First-principles data

## La2Si3O9 [No. 176], point defect B_Si, substituted fraction x = 1/6
DFT-LDA results
lattice constant c: 9.838 Å
avg. dopant–NN distance (4 neighbors): 1.461 Å
atomic volume change ΔΩ/Ω0: -3.295 %

## K12C2TeSe [P2/m]
DFT (PBEsol) results
remark: doubtful
lattice constant c: 14.28 Å

## titanium dioxide [No. 180], point defect Br_O, 5.56% Br substitution
r2SCAN meta-GGA results
lattice constant c: 6.237 Å
avg. dopant–NN distance (2 neighbors): 2.504 Å
atomic volume change ΔΩ/Ω0: 0.443 %

## BiSbSe2Te [No. 8], point defect Cl_Se (site 1 of 4), substituted fraction x = 1/12
r2SCAN+D3(BJ) results
lattice constant c: 10.08 Å
avg. dopant–NN distance (3 neighbors): 2.969 Å
atomic volume change ΔΩ/Ω0: 0.781 %

## rubidium chloride [No. 166], point defect Ba_Rb, +1% equibiaxial strain parallel to (111), Ba doping level 6.25%
DFT (PBE) results
remark: doubtful
lattice constant c: 6.972 Å

## AuAg9In2 [No. 123], point defect Pt_Ag (site 3 of 4), 11.1% Pt substitution
DFT (PBEsol) results
lattice constant c: 12.18 Å
avg. dopant–NN distance (12 neighbors): 2.883 Å
atomic volume change ΔΩ/Ω0: -1.455 %

## Hf3Si3N8 [No. 146], point defect Ge_N (next to 2 Si), substituted fraction x = 1/16
DFT (PBE) results
lattice constant c: 6.782 Å
avg. dopant–NN distance (2 neighbors): 2.325 Å
atomic volume change ΔΩ/Ω0: 5.257 %

## ordered CdS0.75Se0.25 [No. 156], point defect Au_Cd (site 4 of 4), 25% Au substitution
DFT (PBEsol) results
remark: doubtful
lattice constant c: 13.50 Å
avg. dopant–NN distance (4 neighbors): 2.465 Å
atomic volume change ΔΩ/Ω0: -2.998 %

## hexagonal close-packed zinc
DFT (PBEsol) results
remark: doubtful
lattice constant c: 4.825 Å
experiment: a = 2.664, c = 4.946 Å (hexagonal)

## germanium monosulfide [No. 160], point defect Sb_S, -3% equibiaxial strain parallel to (0001), Sb doping level 6.25%
DFT (PBE) results
remark: doubtful
lattice constant c: 11.33 Å

## wurtzite cadmium oxide, point defect In_Cd, -1% biaxial strain in the (0001) plane, 1/18 doping
DFT (PBEsol) results
remark: doubtful
lattice constant c: 5.787 Å

## wurtzite lithium bromide, point defect Ag_Li, substituted fraction x = 1/18
r2SCAN meta-GGA results
lattice constant c: 6.709 Å
avg. dopant–NN distance (4 neighbors): 2.693 Å
atomic volume change ΔΩ/Ω0: 1.203 %

## ReMoO6 [No. 99], point defect Ta_Mo, substituted fraction x = 1/4
DFT (PBEsol) results
remark: doubtful
lattice constant c: 3.841 Å
atomic volume change ΔΩ/Ω0: 1.315 %

## RuPd2NiGe2 [No. 115], point defect Fe_Pd, substituted fraction x = 1/8
DFT (PBEsol) results
lattice constant c: 6.335 Å
avg. dopant–NN distance (13 neighbors): 2.871 Å
atomic volume change ΔΩ/Ω0: -0.423 %

## infinite-layer SrFeO2, point defect P_O, 25% P substitution
DFT (PBE) results
lattice constant c: 4.342 Å
avg. dopant–NN distance (2 neighbors): 2.250 Å
atomic volume change ΔΩ/Ω0: 27.32 %

## AgBiBa6N2 [No. 187]
DFT (PBEsol) results
remark: doubtful
lattice constant c: 6.568 Å

## ordered Si1.5Ge0.5C [No. 119], point defect N_C, substituted fraction x = 1/10
DFT (PBE) results
lattice constant c: 15.15 Å
avg. dopant–NN distance (4 neighbors): 1.935 Å
atomic volume change ΔΩ/Ω0: -0.713 %

## boron nitride [No. 187]
rVV10 results
remark: doubtful
lattice constant c: 6.575 Å
experiment: a = 2.504, c = 6.661 Å (α, hexagonal)

## MnFe2O4 [I41/amd], Sn substituting for Fe, 1 in 8
DFT (PBE) results
remark: doubtful
lattice constant c: 8.493 Å
avg. dopant–NN distance (6 neighbors): 2.096 Å
atomic volume change ΔΩ/Ω0: 2.864 %

## NiSO [R3m]
rev-vdW-DF2 results
remark: doubtful
lattice constant c: 14.59 Å

## Ga2CS [No. 160], point defect Ge_Ga (3-fold site), substituted fraction x = 1/14
DFT (PBEsol) results
lattice constant c: 18.37 Å
atomic volume change ΔΩ/Ω0: -0.472 %

## Al2NP [No. 160], point defect O_N, 25% O substitution
PBE+D3(BJ) results
lattice constant c: 17.01 Å
avg. dopant–NN distance (4 neighbors): 2.186 Å
atomic volume change ΔΩ/Ω0: 3.385 %

## scandium tantalate [No. 119], point defect F_O (next to 1 Sc and 2 Ta), 25% F substitution
r2SCAN meta-GGA results
remark: doubtful
lattice constant c: 10.22 Å

## Ag2TaSbO6 [No. 148]
DFT (PBE) results
remark: doubtful
lattice constant c: 13.84 Å